Crystal & Space group & System & Theory & Average screening contribution to the Se 3d5/2 shift [eV] \\
\hline
Ti$_3$H$_4$Se$_8$ & P$\bar{1}$ & element: Se & DFT-r2SCAN & 0.51 \\